| crystal | space group | functional | formation energy [eV atom⁻¹] |
|---|---|---|---|
| Li2PtSn | F-43m, #216 | r2SCAN+rVV10 | -0.67 |